First-principles data

Crystal  System  Functional  Remark  Result
pristine (110) surface of rutile SnO2  ordered monolayer of the carboxylic acid C12H25NO2 (R-COOH → RCOO* + H*, R = 11-aminoundecyl, H* on a surface anion)  rev-vdW-DF2  this kind of calculation missed its lab check; sensitive to the slab's thickness; at one density or more, not every molecule is bonded to the surface; at one density or more, protons moved, so the layer isn't quite the equation's product  optimal packing density among 2.33, 3.11 and 4.66 (lowest energy per molecule) 2.33 molecules/nm²
clean nickel (111) surface  ordered monolayer of the thiol C6HF5S (R-SH → RS* + ½ H2, R = pentafluorophenyl)  r2SCAN+rVV10 on rev-vdW-DF2 geometries  this kind of calculation missed its lab check; at one density or more, a lower structure may have been missed  optimal packing density among 2.75, 3.21 and 3.85 (lowest energy per molecule) 3.21 molecules/nm²
clean rhenium (0001) surface  ordered monolayer of the phosphonic acid C12H27O3P (R-PO(OH)2 → RPO3H* + ½ H2, R = dodecyl)  r2SCAN+rVV10 on rev-vdW-DF2 geometries  this kind of calculation missed its lab check  optimal packing density among 3.81, 4.36 and 5.08 (lowest energy per molecule) 4.36 molecules/nm²
bare (110)-oriented NiAl surface  ordered monolayer of the phosphonic acid C2H7O3P (R-PO(OH)2 → RPO3H* + ½ H2, R = ethyl)  rev-vdW-DF2  this kind of calculation missed its lab check  surface coverage giving the lowest energy per molecule, out of 3.46 and 4.33 4.33 molecules/nm²
bare Pt(111)  ordered monolayer of the carboxylic acid C8H8O2 (R-COOH → RCOO* + ½ H2, R = benzyl)  r2SCAN+rVV10 on rev-vdW-DF2 geometries  this kind of calculation missed its lab check  optimal packing density among 3.75, 4.28 and 5 (lowest energy per molecule) 3.75 molecules/nm²
clean rhodium (111) surface  ordered monolayer of the thiol C6H6S (R-SH → RS* + ½ H2, R = phenyl)  BEEF-vdW on rev-vdW-DF2 geometries  this kind of calculation missed its lab check; at one density or more, a ring has leant over, and binds through its carbons  optimal packing density among 3.22, 4.02 and 4.6 (lowest energy per molecule) 4.60 molecules/nm²
clean θ-TaN(0001) slab terminated in Ta  ordered monolayer of the carboxylic acid C13H26O2 (R-COOH → RCOO* + ½ H2, R = dodecyl)  optB88-vdW on rev-vdW-DF2 geometries  this kind of calculation missed its lab check; at one density or more, a carboxylate has bent over, and binds through its carbon too  optimal packing density among 3.84, 4.48 and 5.38 (lowest energy per molecule) 3.84 molecules/nm²
(001) face of bare monoclinic ZrO2  ordered monolayer of the carboxylic acid C7H6O2 (R-COOH → RCOO* + H*, R = phenyl, H* on a surface anion)  optB88-vdW on rev-vdW-DF2 geometries  this kind of calculation missed its lab check; at one density or more, includes a rearrangement of the surface  surface coverage giving the lowest energy per molecule, out of 2.48 and 3.73 2.48 molecules/nm²
bare Ta(110)  ordered monolayer of the carboxylic acid C3H6O2 (R-COOH → RCOO* + ½ H2, R = ethyl)  BEEF-vdW on rev-vdW-DF2 geometries  this kind of calculation missed its lab check; at one density or more, a carboxylate has bent over, and binds through its carbon too  optimal packing density among 3.72, 4.35 and 5.21 (lowest energy per molecule) 3.72 molecules/nm²
(001) face of bare monoclinic HfO2  ordered monolayer of the carboxylic acid C12H24O3 (R-COOH → RCOO* + H*, R = 11-hydroxyundecyl, H* on a surface anion)  optB88-vdW on rev-vdW-DF2 geometries  this kind of calculation missed its lab check; at one density or more, includes a rearrangement of the surface  surface coverage giving the lowest energy per molecule, out of 2.53 and 3.79 2.53 molecules/nm²
bare (10-10)-oriented GaN surface  ordered monolayer of the phosphonic acid C6H2F5O3P (R-PO(OH)2 → RPO3H* + H*, R = pentafluorophenyl, H* on a surface anion)  BEEF-vdW on rev-vdW-DF2 geometries  this kind of calculation missed its lab check; at one density or more, protons moved, so the layer isn't quite the equation's product  optimal packing density among 2.43, 3.04 and 4.06 (lowest energy per molecule) 3.04 molecules/nm²
clean iridium (111) surface  ordered monolayer of the phosphonic acid C18H39O3P (R-PO(OH)2 → RPO3H* + ½ H2, R = octadecyl)  optB88-vdW on rev-vdW-DF2 geometries  this kind of calculation missed its lab check; at one density or more, a proton has passed between the heads, so the equation gives their average form  optimal packing density among 3.93, 4.49 and 5.24 (lowest energy per molecule) 3.93 molecules/nm²